Relaxed structures from a DFT study of a Si dangling bond (backed by three O) near the interface of SiO2 on Si(110)

They can include metastable forms and reference structures, such as a clean host or a free molecule. Learned potentials proposed many of the starting structures, and made any amorphous part.

A reaction's end (H8O73Si152), relaxed in r2SCAN:
233
Lattice="10.8886 0 0 0 11.5491 0 -0.1241 0.8352 31.0585" pbc="T T T"
Si 1.535 4.1 0.53
Si 1.507 0.314 0.609
Si 7.935 2.158 0.622
Si 7.967 6.081 0.64
Si 2.882 6.045 0.69
Si 1.456 7.898 0.688
Si 2.737 9.871 0.708
Si 6.643 0.204 0.825
Si 2.914 2.198 0.76
Si 6.68 4.131 0.847
Si 8.087 9.92 0.813
Si 6.697 8.035 0.861
Si 9.511 2.198 2.429
Si 0.039 4.113 2.429
Si 9.529 6.038 2.448
Si 0.021 0.296 2.491
Si 0.003 7.957 2.557
Si 9.551 9.907 2.63
Si 4.085 6.038 2.705
Si 4.005 9.884 2.695
Si 5.36 0.247 2.757
Si 4.06 2.203 2.783
Si 5.41 4.114 2.782
Si 5.393 7.993 2.778
Si 8.194 2.192 4.447
Si 1.301 0.28 4.504
Si 1.296 4.123 4.47
Si 8.196 6.039 4.455
Si 1.307 7.961 4.534
Si 6.825 0.269 4.574
Si 2.645 2.202 4.613
Si 6.845 4.117 4.597
Si 2.662 6.04 4.558
Si 6.837 7.968 4.601
Si 2.644 9.896 4.579
Si 8.188 9.898 4.561
Si 9.506 2.192 6.416
Si 10.857 4.122 6.421
Si 9.503 6.046 6.426
Si -0.027 0.272 6.453
Si 5.43 0.274 6.476
Si 4.063 2.2 6.491
Si 5.439 4.119 6.488
Si 4.064 6.039 6.461
Si 5.431 7.966 6.491
Si 10.861 7.965 6.473
Si 4.062 9.895 6.469
Si 9.513 9.894 6.494
Si 8.14 2.195 8.349
Si 1.349 0.27 8.375
Si 6.777 0.27 8.401
Si 2.706 2.198 8.405
Si 1.341 4.12 8.352
Si 6.781 4.12 8.41
Si 2.709 6.042 8.387
Si 8.136 6.048 8.357
Si 1.35 7.967 8.389
Si 6.774 7.969 8.421
Si 2.711 9.893 8.403
Si 8.136 9.893 8.402
Si 4.057 2.195 10.329
Si 9.506 2.192 10.271
Si -0.026 4.123 10.275
Si 5.42 4.12 10.33
Si 4.061 6.045 10.317
Si 9.504 6.05 10.277
Si -0.014 7.969 10.317
Si 4.059 9.893 10.34
Si 9.511 9.89 10.312
Si -0.02 11.816 10.299
Si 5.418 11.818 10.323
Si 5.422 7.971 10.351
Si 2.679 2.194 12.236
Si 8.142 2.191 12.196
Si 1.33 4.128 12.206
Si 6.788 4.122 12.242
Si 2.698 6.049 12.233
Si 8.147 6.051 12.205
Si 8.159 9.891 12.239
Si 1.33 11.81 12.236
Si 6.789 11.807 12.232
Si 1.335 7.972 12.259
Si 6.786 7.979 12.278
Si 2.699 9.895 12.27
Si 4.069 2.179 14.13
Si 9.52 2.188 14.098
Si -0.028 4.12 14.127
Si 4.08 6.064 14.142
Si 9.499 6.056 14.125
Si 5.418 11.817 14.146
Si 5.411 4.109 14.157
Si -0.021 7.971 14.196
Si 5.415 7.989 14.212
Si 4.036 9.899 14.223
Si 9.497 9.885 14.177
Si -0.024 11.81 14.165
Si 8.206 2.194 16.026
Si 1.456 4.103 15.959
Si 8.069 6.049 15.99
Si 2.715 6.062 16.042
Si 2.768 2.161 16.071
Si 6.783 4.089 16.064
Si 8.073 9.898 16.062
Si 1.322 11.845 16.106
Si 6.781 11.849 16.057
Si 1.298 7.964 16.164
Si 6.698 7.982 16.199
Si 2.668 9.895 16.177
Si 9.497 5.936 17.81
Si 9.627 2.322 17.926
Si 0.165 4.186 17.854
Si 4.115 2.178 18.017
Si 5.454 4.104 18.022
Si 4.025 5.975 17.986
Si 10.68 7.957 18.016
Si 9.413 9.957 17.965
Si -0.055 11.815 18.037
Si 5.455 11.796 18
Si 5.274 7.936 18.169
Si 3.988 9.975 18.163
O 8.581 2.756 19.131
O 8.58 5.513 19.125
H 3.21 2.182 19.207
O 0.985 4.326 19.294
O 3.096 5.913 19.343
O 6.431 11.714 19.326
O 6.364 4.127 19.407
O 8.537 10.096 19.363
O 0.85 11.596 19.397
O 3.13 10.293 19.55
O 6.082 7.681 19.603
Si 7.953 4.136 19.711
Si 1.89 5.305 20.222
Si 0.284 7.911 20.302
Si 7.432 10.86 20.259
Si 1.762 10.657 20.355
O 1.03 6.547 20.799
O 1.07 9.255 20.761
H 9.847 7.943 20.946
Si 6.094 8.205 21.128
O 6.657 9.722 21.11
O 8.31 4.122 21.263
O 8.086 11.914 21.296
O 2.463 4.457 21.462
O 1.94 11.471 21.729
O 4.609 8.253 21.79
O 6.954 7.222 22.107
O 3.119 2.069 22.439
O 4.931 3.983 22.353
Si 3.343 3.669 22.538
Si 8.726 4.634 22.716
Si 7.707 0.864 22.788
O 6.596 2.031 22.799
O 9.178 6.196 22.777
Si 2.039 0.975 22.947
O 9.967 3.784 23.269
Si 8.089 7.289 23.28
O 0.683 1.753 23.357
Si 6.075 3.443 23.38
Si 4.436 8.365 23.399
O 8.409 8.878 23.453
O 9.026 1.335 23.556
O 7.357 4.413 23.575
O 7.061 11.184 23.578
O 3.184 9.294 23.773
Si 10.209 2.341 23.959
O 4.133 6.884 24.006
O 5.808 8.966 24.034
O 2.927 4.072 24.062
Si 7.229 9.729 24.209
O 2.491 11.745 24.287
H 5.177 12.075 24.55
H 0.353 9.035 24.683
O 0.725 9.919 24.67
O 5.35 3.334 24.834
O 7.834 6.854 24.842
Si 2.309 10.216 24.78
H 4.676 12.22 25.072
Si 3.891 3.823 25.351
Si 3.615 6.719 25.537
O 10.149 2.553 25.573
O 2.01 6.985 25.619
O 7.585 9.916 25.774
O 10.299 7.175 25.92
O 9.089 4.896 26.134
O 3.985 5.253 26.114
Si 8.819 6.49 26.08
O 3.266 2.686 26.302
O 2.848 10.021 26.304
H 6.783 0.714 26.399
O 4.377 7.864 26.373
Si 9.478 3.448 26.744
Si 0.822 7.028 26.713
Si 6.79 10.87 26.833
O 5.301 10.304 26.99
Si 4.068 9.291 27.076
O 8.137 2.806 27.401
O 8.14 7.049 27.431
O 1.373 1.292 27.575
O 0.903 5.722 27.631
Si 2.653 2.263 27.726
O 1.051 8.27 27.706
O 10.482 3.577 28.012
O 7.487 10.773 28.29
O 9.866 11.987 28.352
O 2.185 3.606 28.51
O 9.719 9.384 28.514
O 3.748 1.464 28.615
Si 0.81 4.452 28.603
O 3.853 8.9 28.636
O 7.372 4.955 28.704
Si 0.545 12.102 28.748
O 5.933 2.832 28.845
Si 7.453 3.357 28.765
Si 7.416 6.555 28.782
O 5.908 7.147 28.863
Si 0.394 9.156 28.866
O 1.133 10.599 28.924
Si 8.955 10.756 28.909
Si 4.76 7.996 29.635
Si 4.812 2.042 29.686
O 8.306 2.916 30.085
O 0.578 4.886 30.145
O 8.297 6.981 30.089
O 0.673 1.318 30.174
O 0.507 8.489 30.33
O 3.767 6.993 30.435
O 5.541 0.878 30.54
O 8.899 10.852 30.517
H 3.552 10.704 30.623
O 4.014 3.018 30.7
O 5.516 8.995 30.654
H 5.593 5.028 30.776

A reaction's end (H8O73Si152), relaxed in r2SCAN:
233
Lattice="10.8886 0 0 0 11.5491 0 -0.1241 0.8352 31.0585" pbc="T T T"
Si 1.525 4.105 0.533
Si 1.512 0.326 0.629
Si 7.927 2.162 0.626
Si 7.958 6.087 0.637
Si 2.866 6.054 0.681
Si 1.436 7.906 0.672
Si 2.728 9.874 0.709
Si 6.627 0.213 0.834
Si 2.914 2.21 0.771
Si 6.673 4.136 0.847
Si 8.059 9.923 0.82
Si 6.678 8.035 0.861
Si 9.503 2.203 2.432
Si 0.03 4.119 2.432
Si 9.519 6.044 2.447
Si 0.013 0.301 2.498
Si -0.005 7.962 2.551
Si 9.541 9.911 2.625
Si 4.068 6.044 2.701
Si 3.995 9.887 2.697
Si 5.346 0.254 2.765
Si 4.056 2.214 2.793
Si 5.404 4.125 2.783
Si 5.378 7.994 2.78
Si 8.185 2.198 4.449
Si 1.294 0.284 4.509
Si 1.285 4.128 4.473
Si 8.191 6.045 4.457
Si 1.298 7.966 4.532
Si 6.818 0.273 4.577
Si 2.636 2.209 4.619
Si 6.838 4.124 4.598
Si 2.652 6.044 4.559
Si 6.829 7.972 4.599
Si 2.635 9.899 4.581
Si 8.181 9.902 4.56
Si 9.498 2.197 6.418
Si 10.848 4.126 6.425
Si 9.497 6.051 6.428
Si 5.424 0.277 6.479
Si 10.855 0.276 6.457
Si 4.057 2.204 6.494
Si 5.433 4.124 6.489
Si 4.057 6.043 6.46
Si 5.425 7.97 6.491
Si 10.855 7.969 6.473
Si 4.055 9.899 6.471
Si 9.506 9.898 6.493
Si 1.344 0.273 8.378
Si 6.772 0.273 8.404
Si 2.701 2.201 8.408
Si 8.134 2.198 8.353
Si 1.336 4.123 8.354
Si 6.776 4.123 8.411
Si 2.704 6.045 8.386
Si 8.131 6.051 8.359
Si 1.345 7.97 8.389
Si 6.769 7.972 8.42
Si 2.706 9.896 8.405
Si 8.131 9.896 8.403
Si 4.054 2.198 10.332
Si 9.502 2.195 10.274
Si -0.029 4.125 10.278
Si 5.417 4.123 10.332
Si 4.058 6.048 10.316
Si 9.501 6.052 10.279
Si -0.017 7.971 10.318
Si 5.418 7.973 10.35
Si 4.056 9.895 10.342
Si 9.508 9.893 10.313
Si -0.023 11.819 10.302
Si 5.415 11.82 10.327
Si 2.678 2.195 12.239
Si 8.141 2.192 12.2
Si 1.328 4.129 12.208
Si 6.786 4.123 12.243
Si 2.696 6.05 12.233
Si 8.145 6.052 12.208
Si 8.157 9.893 12.239
Si 1.328 11.813 12.238
Si 6.787 11.808 12.236
Si 1.334 7.974 12.26
Si 6.784 7.981 12.275
Si 2.697 9.897 12.273
Si 4.068 2.179 14.133
Si 9.519 2.188 14.103
Si -0.028 4.12 14.131
Si 4.08 6.064 14.139
Si 9.499 6.056 14.128
Si 5.41 4.109 14.158
Si -0.022 7.972 14.198
Si 5.415 7.99 14.207
Si 4.036 9.9 14.225
Si 9.497 9.887 14.177
Si -0.023 11.811 14.169
Si 5.418 11.818 14.151
Si 8.208 2.195 16.035
Si 1.457 4.102 15.964
Si 8.072 6.047 15.994
Si 2.715 6.061 16.037
Si 2.769 2.16 16.075
Si 6.782 4.09 16.066
Si 8.077 9.901 16.061
Si 1.323 11.843 16.111
Si 6.781 11.85 16.064
Si 1.3 7.963 16.165
Si 6.704 7.983 16.187
Si 2.671 9.893 16.182
Si 9.499 5.934 17.817
Si 9.631 2.323 17.937
Si 0.171 4.187 17.865
Si 4.116 2.176 18.022
Si 5.452 4.104 18.023
Si 4.028 5.979 17.977
Si 10.68 7.957 18.016
Si 9.415 9.956 17.966
Si -0.051 11.814 18.046
Si 5.456 11.792 18.009
Si 5.29 7.931 18.154
Si 3.993 9.966 18.168
O 8.585 2.755 19.143
O 8.588 5.51 19.135
H 3.21 2.182 19.211
O 0.996 4.33 19.302
O 3.09 5.941 19.329
O 6.43 11.707 19.336
O 6.365 4.129 19.406
O 8.536 10.087 19.363
O 0.859 11.597 19.403
O 6.128 7.661 19.569
O 3.13 10.273 19.554
Si 7.952 4.135 19.72
Si 1.9 5.322 20.22
Si 0.28 7.914 20.303
Si 7.429 10.842 20.263
Si 1.766 10.653 20.362
O 1.03 6.555 20.802
O 1.059 9.259 20.771
H 9.842 7.938 20.948
Si 6.134 8.162 21.1
O 6.653 9.696 21.102
O 8.291 4.121 21.275
O 8.082 11.882 21.313
O 2.499 4.495 21.46
O 1.958 11.462 21.736
O 4.648 8.156 21.761
O 7.022 7.192 22.066
O 3.107 2.091 22.397
O 4.956 3.979 22.369
Si 3.361 3.683 22.532
Si 8.744 4.595 22.731
Si 7.699 0.83 22.805
O 6.589 1.997 22.805
O 9.211 6.154 22.807
Si 2.083 0.969 22.95
O 9.998 3.729 23.234
Si 8.124 7.268 23.27
O 0.709 1.68 23.427
Si 6.088 3.41 23.395
Si 4.479 8.298 23.367
O 8.447 8.86 23.44
O 9.027 1.309 23.558
O 7.387 4.359 23.608
O 7.045 11.153 23.599
O 3.266 9.277 23.722
Si 10.22 2.302 23.967
O 4.13 6.84 24
O 5.855 8.883 23.995
O 2.936 4.06 24.059
Si 7.248 9.687 24.198
O 2.655 11.748 24.258
H 0.522 9.013 24.357
O 0.827 9.909 24.516
Si 2.403 10.215 24.717
O 5.344 3.282 24.84
O 7.833 6.849 24.831
Si 3.892 3.8 25.352
Si 3.618 6.697 25.536
O 10.139 2.561 25.573
O 2.016 6.98 25.627
H 10.123 11.048 25.615
O 7.564 9.856 25.772
O 10.295 7.166 25.911
H 9.84 11.62 25.993
O 9.073 4.896 26.127
O 3.992 5.232 26.113
Si 8.814 6.49 26.074
O 3.249 2.676 26.303
O 2.852 9.988 26.262
H 6.73 12.232 26.256
O 4.393 7.845 26.358
Si 9.469 3.455 26.744
Si 0.815 7.047 26.71
Si 6.775 10.867 26.779
O 5.287 10.304 26.964
Si 4.07 9.274 27.054
O 8.134 2.804 27.404
O 8.136 7.049 27.427
O 1.354 1.312 27.589
Si 2.64 2.275 27.733
O 0.898 5.757 27.654
O 1.023 8.305 27.687
O 10.476 3.599 28.007
O 7.477 10.857 28.236
O 9.848 12.047 28.413
O 2.18 3.628 28.504
O 9.693 9.431 28.493
O 3.732 1.476 28.626
Si 0.804 4.472 28.605
O 3.85 8.892 28.616
O 7.371 4.956 28.704
O 5.925 2.836 28.846
Si 7.447 3.356 28.767
Si 7.412 6.555 28.778
Si 0.534 12.13 28.773
O 5.902 7.144 28.859
Si 0.365 9.185 28.853
O 1.113 10.622 28.927
Si 8.926 10.798 28.9
Si 4.753 7.995 29.626
Si 4.802 2.051 29.692
O 8.296 2.916 30.09
O 8.289 6.987 30.086
O 0.686 1.344 30.195
O 0.566 4.885 30.151
O 0.478 8.51 30.316
O 3.756 6.997 30.428
O 5.528 0.887 30.548
O 8.84 10.848 30.507
O 5.507 8.997 30.645
H 3.542 10.711 30.623
O 4.01 3.032 30.707
H 5.587 5.033 30.776

A reaction's end (H8O73Si152), relaxed in HSE06:
233
Lattice="10.8886 0 0 0 11.5491 0 -0.1241 0.8352 31.0585" pbc="T T T"
Si 1.536 4.097 0.547
Si 1.513 0.312 0.642
Si 7.936 2.164 0.652
Si 2.882 6.045 0.704
Si 7.964 6.084 0.658
Si 1.459 7.899 0.711
Si 2.739 9.869 0.743
Si 2.916 2.198 0.787
Si 8.074 9.926 0.829
Si 6.637 0.213 0.85
Si 6.681 4.135 0.874
Si 6.691 8.035 0.879
Si 0.037 4.116 2.443
Si 0.019 0.297 2.512
Si 9.512 2.2 2.453
Si 9.527 6.039 2.464
Si 0 7.958 2.572
Si 9.549 9.908 2.639
Si 4.084 6.038 2.719
Si 4.006 9.885 2.723
Si 5.357 0.25 2.782
Si 4.065 2.207 2.805
Si 5.412 4.118 2.806
Si 5.39 7.993 2.796
Si 1.301 0.281 4.519
Si 8.194 2.195 4.464
Si 1.294 4.126 4.48
Si 8.197 6.04 4.468
Si 1.305 7.963 4.545
Si 6.829 0.27 4.59
Si 2.642 2.205 4.627
Si 6.848 4.119 4.615
Si 2.66 6.042 4.569
Si 6.839 7.968 4.613
Si 2.641 9.897 4.599
Si 8.189 9.899 4.571
Si 9.508 2.194 6.426
Si 10.856 4.125 6.429
Si 9.504 6.048 6.433
Si 5.43 0.275 6.485
Si 10.861 0.273 6.462
Si 4.064 2.202 6.498
Si 5.438 4.121 6.497
Si 4.065 6.041 6.466
Si 5.43 7.968 6.498
Si 10.861 7.966 6.48
Si 4.063 9.897 6.48
Si 9.514 9.895 6.5
Si 1.351 0.271 8.378
Si 6.779 0.272 8.405
Si 2.706 2.199 8.407
Si 8.139 2.197 8.353
Si 1.343 4.122 8.354
Si 6.782 4.122 8.414
Si 2.71 6.044 8.389
Si 8.136 6.049 8.359
Si 1.352 7.968 8.392
Si 6.775 7.971 8.424
Si 2.712 9.895 8.409
Si 8.135 9.895 8.404
Si 4.059 2.196 10.326
Si 9.508 2.194 10.27
Si -0.026 4.125 10.272
Si 5.42 4.122 10.328
Si 4.063 6.047 10.315
Si 9.506 6.052 10.273
Si -0.013 7.971 10.313
Si 4.062 9.894 10.34
Si 9.513 9.891 10.309
Si -0.02 11.817 10.296
Si 5.419 11.82 10.322
Si 5.423 7.972 10.35
Si 2.679 2.195 12.226
Si 8.143 2.192 12.189
Si 1.332 4.13 12.198
Si 6.791 4.124 12.233
Si 2.699 6.051 12.226
Si 8.148 6.052 12.196
Si 8.16 9.892 12.232
Si 1.332 11.811 12.227
Si 6.793 11.808 12.226
Si 1.338 7.974 12.251
Si 6.789 7.981 12.273
Si 2.7 9.896 12.265
Si 4.072 2.179 14.112
Si 9.525 2.189 14.084
Si -0.026 4.122 14.116
Si 5.41 4.111 14.14
Si 4.083 6.067 14.13
Si 9.502 6.059 14.11
Si 5.419 11.818 14.135
Si -0.018 7.973 14.183
Si 5.418 7.991 14.203
Si 4.039 9.899 14.213
Si 9.499 9.885 14.166
Si -0.023 11.811 14.151
Si 1.465 4.104 15.939
Si 2.773 2.161 16.05
Si 8.21 2.195 16.008
Si 6.79 4.09 16.035
Si 2.717 6.065 16.027
Si 8.069 6.052 15.967
Si 8.073 9.899 16.045
Si 6.785 11.85 16.041
Si 1.299 7.965 16.149
Si 1.328 11.846 16.084
Si 6.698 7.983 16.189
Si 2.668 9.895 16.161
Si 0.172 4.191 17.832
Si 9.5 5.935 17.781
Si 9.637 2.328 17.901
Si 9.414 9.965 17.945
Si 4.126 2.178 17.988
Si 5.466 4.1 17.988
Si 4.034 5.968 17.966
Si 10.672 7.96 17.992
Si -0.049 11.82 18.01
Si 5.457 11.792 17.981
Si 3.984 9.978 18.146
Si 5.27 7.936 18.159
O 8.602 2.757 19.112
O 8.586 5.507 19.092
H 3.224 2.19 19.176
O 0.987 4.333 19.271
O 3.115 5.883 19.323
O 8.546 10.117 19.344
O 6.424 11.702 19.309
O 6.379 4.117 19.368
O 0.853 11.607 19.369
O 3.127 10.308 19.528
O 6.067 7.683 19.597
Si 7.963 4.133 19.683
Si 1.898 5.303 20.2
Si 7.432 10.861 20.242
Si 0.29 7.913 20.273
Si 1.756 10.666 20.33
O 1.068 9.262 20.718
O 1.052 6.559 20.759
H 9.862 7.933 20.933
Si 6.101 8.203 21.121
O 6.671 9.713 21.087
O 8.308 4.129 21.235
O 8.07 11.916 21.286
O 2.45 4.465 21.453
O 1.911 11.469 21.712
O 4.624 8.254 21.795
O 6.964 7.225 22.099
O 4.908 3.954 22.337
O 3.07 2.07 22.412
Si 3.318 3.661 22.525
Si 8.705 4.623 22.697
Si 7.69 0.848 22.781
O 6.587 2.019 22.799
O 9.168 6.18 22.772
Si 2.009 0.968 22.933
O 9.928 3.755 23.259
Si 8.09 7.279 23.281
O 0.651 1.731 23.364
Si 6.055 3.431 23.364
Si 4.446 8.362 23.401
O 7.327 4.414 23.538
O 8.415 8.866 23.453
O 9.004 1.305 23.565
O 7.038 11.161 23.553
O 3.211 9.309 23.769
Si 10.178 2.322 23.962
O 4.11 6.89 24.006
O 5.824 8.936 24.041
O 2.916 4.057 24.053
Si 7.234 9.719 24.201
O 2.492 11.746 24.266
H 5.158 12.058 24.558
H 0.396 9.021 24.664
O 0.752 9.909 24.671
O 5.337 3.33 24.82
O 7.847 6.846 24.844
Si 2.331 10.222 24.775
H 4.692 0.682 25.105
Si 3.881 3.818 25.34
Si 3.602 6.718 25.537
O 10.119 2.549 25.573
O 2 6.98 25.638
O 7.599 9.932 25.757
O 10.296 7.159 25.949
O 9.072 4.889 26.146
O 3.977 5.249 26.095
Si 8.814 6.482 26.093
O 3.262 2.691 26.304
O 2.877 10.031 26.295
H 6.774 0.717 26.393
O 4.368 7.855 26.375
Si 0.819 7.033 26.738
Si 9.473 3.447 26.755
Si 6.803 10.873 26.823
O 5.326 10.281 26.991
Si 4.083 9.286 27.075
O 8.147 2.808 27.439
O 8.128 7.039 27.441
O 1.391 1.293 27.608
Si 2.664 2.274 27.735
O 0.911 5.745 27.675
O 1.044 8.285 27.715
O 10.498 3.589 28.001
O 7.512 10.786 28.272
O 9.887 11.99 28.384
O 2.193 3.618 28.508
O 9.728 9.393 28.549
O 3.77 1.49 28.62
Si 0.818 4.456 28.616
O 3.872 8.899 28.636
O 7.381 4.958 28.733
Si 7.466 3.363 28.801
Si 7.415 6.554 28.801
Si 0.564 12.101 28.778
O 5.948 2.844 28.887
O 5.907 7.138 28.883
Si 0.402 9.163 28.888
O 1.146 10.599 28.948
Si 8.962 10.766 28.924
Si 4.761 7.995 29.646
Si 4.816 2.057 29.71
O 8.314 2.93 30.123
O 8.288 6.984 30.108
O 0.692 1.308 30.205
O 0.587 4.865 30.162
O 0.524 8.495 30.348
O 3.76 7.005 30.448
O 8.867 10.863 30.527
O 5.534 0.894 30.57
O 4.004 3.023 30.72
O 5.518 8.986 30.669
H 3.556 10.703 30.661
H 5.592 5.026 30.806

A reaction's end (H8O73Si152), relaxed in HSE06:
233
Lattice="10.8886 0 0 0 11.5491 0 -0.1241 0.8352 31.0585" pbc="T T T"
Si 1.527 4.101 0.549
Si 1.518 0.322 0.662
Si 7.927 2.168 0.657
Si 2.866 6.054 0.696
Si 7.955 6.089 0.655
Si 1.439 7.906 0.696
Si 2.73 9.871 0.744
Si 2.916 2.21 0.798
Si 8.047 9.929 0.836
Si 6.621 0.222 0.86
Si 6.674 4.14 0.874
Si 6.673 8.035 0.879
Si 0.028 4.121 2.445
Si 0.011 0.302 2.519
Si 9.505 2.205 2.456
Si 9.518 6.045 2.463
Si -0.009 7.962 2.567
Si 9.54 9.912 2.635
Si 4.068 6.043 2.716
Si 3.997 9.888 2.725
Si 5.344 0.256 2.79
Si 4.06 2.217 2.815
Si 5.405 4.129 2.807
Si 5.376 7.994 2.798
Si 1.294 0.285 4.524
Si 8.186 2.2 4.466
Si 1.284 4.131 4.483
Si 8.191 6.046 4.469
Si 1.296 7.967 4.543
Si 6.821 0.274 4.592
Si 2.633 2.211 4.632
Si 6.841 4.126 4.617
Si 2.65 6.046 4.569
Si 6.831 7.972 4.611
Si 2.633 9.9 4.601
Si 8.182 9.902 4.569
Si 9.5 2.198 6.429
Si 10.848 4.128 6.432
Si 9.498 6.053 6.435
Si 5.424 0.279 6.488
Si 10.854 0.277 6.466
Si 4.058 2.206 6.5
Si 5.431 4.126 6.499
Si 4.058 6.045 6.466
Si 5.425 7.971 6.498
Si 10.855 7.971 6.481
Si 4.057 9.9 6.482
Si 9.508 9.899 6.499
Si 1.346 0.274 8.381
Si 6.774 0.275 8.408
Si 2.701 2.202 8.411
Si 8.134 2.2 8.357
Si 1.338 4.125 8.356
Si 6.777 4.125 8.415
Si 2.705 6.047 8.389
Si 8.131 6.053 8.361
Si 1.348 7.972 8.392
Si 6.77 7.974 8.424
Si 2.707 9.898 8.411
Si 8.131 9.898 8.405
Si 4.056 2.199 10.329
Si 9.505 2.197 10.273
Si -0.029 4.128 10.275
Si 5.417 4.125 10.33
Si 4.06 6.05 10.314
Si 9.503 6.054 10.275
Si -0.017 7.973 10.315
Si 4.059 9.896 10.342
Si 9.51 9.894 10.309
Si -0.023 11.82 10.3
Si 5.415 11.822 10.326
Si 5.419 7.975 10.35
Si 2.677 2.197 12.229
Si 8.142 2.194 12.193
Si 1.33 4.131 12.201
Si 6.789 4.126 12.235
Si 2.696 6.052 12.226
Si 8.147 6.054 12.199
Si 8.159 9.895 12.233
Si 1.33 11.813 12.23
Si 6.791 11.81 12.23
Si 1.336 7.976 12.252
Si 6.788 7.982 12.271
Si 2.698 9.898 12.268
Si 4.071 2.18 14.115
Si 9.524 2.189 14.09
Si -0.026 4.122 14.12
Si 5.41 4.112 14.142
Si 4.083 6.068 14.128
Si 9.503 6.059 14.113
Si 5.419 11.819 14.14
Si -0.019 7.974 14.185
Si 5.418 7.993 14.2
Si 4.039 9.901 14.215
Si 9.5 9.888 14.166
Si -0.022 11.812 14.156
Si 1.465 4.103 15.944
Si 8.212 2.196 16.016
Si 6.79 4.09 16.038
Si 2.717 6.065 16.024
Si 8.072 6.051 15.972
Si 8.076 9.902 16.046
Si 6.785 11.851 16.047
Si 2.774 2.161 16.054
Si 1.3 7.965 16.149
Si 1.329 11.845 16.09
Si 6.704 7.985 16.18
Si 2.67 9.894 16.165
Si 0.177 4.192 17.842
Si 9.501 5.933 17.789
Si 9.64 2.328 17.912
Si 9.416 9.966 17.948
Si 4.127 2.177 17.992
Si 5.465 4.101 17.989
Si 4.037 5.972 17.959
Si 10.673 7.96 17.992
Si -0.044 11.82 18.02
Si 5.458 11.79 17.989
Si 5.284 7.932 18.146
Si 3.989 9.971 18.151
O 8.605 2.757 19.123
O 8.592 5.504 19.102
H 3.224 2.191 19.181
O 0.997 4.337 19.279
O 3.111 5.906 19.313
O 8.546 10.111 19.345
O 6.424 11.697 19.317
O 6.379 4.118 19.367
O 0.861 11.608 19.378
O 3.127 10.29 19.533
O 6.109 7.666 19.565
Si 7.962 4.133 19.691
Si 1.906 5.317 20.199
Si 7.43 10.847 20.246
Si 0.287 7.915 20.273
Si 1.761 10.662 20.338
O 1.059 9.265 20.729
O 1.053 6.565 20.763
H 9.858 7.928 20.932
Si 6.139 8.165 21.095
O 6.667 9.692 21.08
O 8.29 4.128 21.246
O 8.066 11.888 21.303
O 2.48 4.496 21.453
O 1.929 11.459 21.721
O 4.662 8.167 21.769
O 7.028 7.199 22.06
O 3.058 2.089 22.376
O 4.928 3.952 22.352
Si 3.333 3.672 22.521
Si 8.72 4.59 22.71
Si 7.68 0.819 22.797
O 6.574 1.986 22.805
O 9.197 6.142 22.8
Si 2.045 0.964 22.937
O 9.955 3.709 23.228
Si 8.122 7.262 23.271
O 0.671 1.668 23.421
Si 6.064 3.4 23.378
Si 4.491 8.304 23.372
O 8.453 8.851 23.44
O 9 1.287 23.567
O 7.352 4.363 23.568
O 7.025 11.133 23.574
O 3.303 9.311 23.722
Si 10.187 2.289 23.967
O 4.103 6.857 24
O 5.876 8.855 24.007
O 2.922 4.046 24.05
Si 7.256 9.681 24.193
O 2.63 11.757 24.246
H 0.585 8.976 24.328
O 0.855 9.873 24.521
Si 2.421 10.223 24.717
O 5.33 3.279 24.826
O 7.846 6.844 24.833
Si 3.88 3.796 25.341
Si 3.603 6.699 25.536
O 10.111 2.559 25.571
O 2.003 6.977 25.644
H 10.182 11.027 25.623
O 7.586 9.879 25.757
O 10.29 7.146 25.944
H 9.918 11.604 26.008
O 9.051 4.888 26.139
O 3.983 5.23 26.091
Si 8.807 6.482 26.088
O 3.246 2.681 26.304
O 2.883 10.004 26.258
H 6.711 12.236 26.251
O 4.381 7.837 26.364
Si 0.812 7.05 26.735
Si 9.464 3.454 26.753
Si 6.788 10.872 26.771
O 5.316 10.278 26.967
Si 4.085 9.27 27.057
O 8.145 2.806 27.443
O 8.12 7.04 27.437
O 1.374 1.309 27.622
Si 2.653 2.283 27.741
O 0.913 5.777 27.695
O 1.016 8.317 27.7
O 10.494 3.612 27.993
O 7.503 10.872 28.218
O 9.871 12.045 28.44
O 2.19 3.636 28.503
O 9.701 9.436 28.531
O 3.757 1.5 28.628
Si 0.815 4.474 28.615
O 3.868 8.893 28.619
O 7.38 4.958 28.733
Si 7.461 3.363 28.803
Si 7.41 6.555 28.797
Si 0.554 12.126 28.802
O 5.941 2.846 28.889
O 5.9 7.135 28.88
Si 0.372 9.188 28.877
Si 8.934 10.807 28.915
O 1.126 10.619 28.953
Si 4.753 7.994 29.639
Si 4.808 2.065 29.715
O 8.306 2.931 30.127
O 8.28 6.99 30.106
O 0.704 1.332 30.225
O 0.578 4.864 30.166
O 0.494 8.514 30.336
O 3.748 7.009 30.442
O 8.808 10.862 30.515
O 5.521 0.901 30.577
O 3.999 3.034 30.725
O 5.508 8.988 30.661
H 3.547 10.709 30.661
H 5.585 5.03 30.807
